HSE06-D3(BJ) on r2SCAN+rVV10 geometries predicts that a bilayer of ZrSSe (Se-Zr-S from the bottom) on GaSe sliding from AbbA BaC to AbbA CbA stacking (sites lettered from the bottom, anions in capitals, strained to a common lattice) (remark: not checked against measurements) has an electrostatic potential step change (top − bottom, in vacuum) of -46.1 mV and a half the magnitude of the change in 2D out-of-plane polarization on switching of 0.204 pC/m. HSE06-D3(BJ) on r2SCAN+rVV10 geometries predicts that a bilayer of H-MoSTe (S-Mo-Te from the bottom) sliding from AbA BaB to AbA CbC stacking (sites lettered from the bottom, anions in capitals) (remark: not checked against measurements; rough, as the gap is nearly or fully closed) has an electrostatic potential step change (top − bottom, in vacuum) of -60.4 mV and a half the magnitude of the change in 2D out-of-plane polarization on switching of 0.267 pC/m. HSE06-D3(BJ) on r2SCAN+rVV10 geometries predicts that the SnSSe/SnS2 heterobilayer (SnSSe on top, ordered Se-Sn-S from the bottom) under interlayer sliding from AbC AbC to AbC BcA stacking (stacking notation starts at the bottom, capitals mark anions, common in-plane lattice imposed on the layers) (remark: not checked against measurements) has an electrostatic potential step change (top − bottom, in vacuum) of -29.3 mV and a half the magnitude of the change in 2D out-of-plane polarization on switching of 0.130 pC/m. HSE06-D3(BJ) on r2SCAN+rVV10 geometries predicts that a bilayer of MoSiGeN4 (N-Si-N-Mo-N-Ge-N from the bottom) on WSi2N4 sliding from AbBcBbA BcCaCcB to AbBcBbA CaAbAaC stacking (stacking notation starts at the bottom, capitals mark anions, common in-plane lattice imposed on the layers) (remark: not checked against measurements) has an electrostatic potential step change (top − bottom, in vacuum) of -282.5 mV and a half the magnitude of the change in 2D out-of-plane polarization on switching of 1.251 pC/m.